Calculated properties

[optB88-vdW//rev-vdW-DF2] reaction Ti(N(CH3)2)2Cl2* + SiH3* → Ti(N(CH3)2)2Cl* + SiH3Cl* on Si-terminated C49-TiSi2(021) (axes a < c < b) (remark: the same calculation in rev-vdW-DF2 missed its lab check): activation barrier from the separately adsorbed reactants = 1.07 eV
[RPBE//r²SCAN+rVV10] α-AlF3(01-12) with one added AlF3 unit, reaction Al* + 3 F* + NH3(g) → AlF2(NH2)(g) + HF(g) at the added Al atom (originally bonded to 5 F), 1.92 nm² cell (remark: r2SCAN+rVV10 missed its lab check on which materials etch): overall reaction energy per atom removed = 2.66 eV
[HSE06 on r²SCAN geometries] amorphous oxide with a metal composition of In:Ga:Zn = 5:1:6, O atom (bonded to 1 Ga and 2 Zn at 1.79 to 1.97 Å), undefected host, quenched structure no. 6 (remark: such values missed their lab check; a learned potential made the glass): quadrupole coupling C_Q of ¹⁷O = 4.49 MHz
[r²SCAN molecular dynamics] fluorinated monoclinic HfO2(-111), with 18.3 F per nm², after 2.3 exchanges per nm² of O for 2 F, one impact of a neutral 25 eV Ar atom, incident along the normal, on a line that passes 1.32 Å from F 1.0 Å above the top and 0.56 Å from Hf 0.5 Å below the top, slab at 0 K (remark: not checked against measurements; the total energy wasn't well conserved; one trajectory, not a mean): kinetic energy of the reflected Ar = 11.26 eV, share of its energy that the reflected Ar keeps = 45.0 %
[DFT-r2SCAN] amorphous oxide with a metal composition of In:Ga:Zn = 2:3:1, Ga atom (bonded to 4 O; 2.32 Å from the defect) at interstitial H (charge -1; as a hydroxyl; nearest metals Ga at 2.3 Å, Ga at 2.4 Å, In at 2.7 Å, In at 2.8 Å and In at 3.0 Å) (remark: such values missed their lab check; a learned potential made the glass; metals trap two of the electrons, and in HSE06 such forms are almost never as stable as charge +1; includes a lasting rearrangement of the glass): quadrupole coupling C_Q of ⁷¹Ga = 7.7 MHz, field-gradient asymmetry η = 0.12
[LAK with a full core hole on r²SCAN geometries] amorphous Ga-Zn oxide (Ga:Zn = 1:2), O atom (neighbours Zn at 1.90 Å (which has 4 O), Zn at 1.92 Å (4 O), Zn at 1.93 Å (4 O)), defect-free, quenched sample 7, 1 eV broadening, energy scale calibrated to ZnO's measured peak (remark: not checked against measurements; a learned potential made the glass): peak cross-section of the O K-edge absorption (1st of 3 peaks) = 0.79 Mb, peak cross-section of the O K-edge absorption (2nd of 3 peaks) = 0.88 Mb, peak cross-section of the O K-edge absorption (3rd of 3 peaks) = 0.62 Mb
[PBE0-D3(BJ)/SMD//B3LYP-D4 with no outer waters] the aqueous conversion of [Ru(C6H4O2)2(OH)(H2O)]²⁻ (octahedral, doublet, ligand bound by 4 phenolic O) to [Ru(C6H4O2)2(OH)]²⁻ (square pyramidal, quartet, ligand bound by 4 phenolic O), balanced by liquid water; ligand, in any protonation state: catecholate (remark: not checked against measurements): standard Gibbs energy change at 25 °C = 43.0 kJ/mol
[rev-vdW-DF2] SiI2N(CH3)2 on the Si-terminated ZrSi2(021) surface (axes c < a < b) (remark: some starts fell apart, so it may be short-lived): shortest bond from adsorbate N to surface Si = 2.03 Å, shortest bond from adsorbate Si to surface Zr = 2.64 Å, shortest bond from adsorbate Si to surface Si = 2.75 Å, shortest bond from adsorbate I to surface Si = 2.75 Å, shortest bond from adsorbate I to surface Zr = 3.06 Å, longest C-N bond length within the adsorbate = 1.49 Å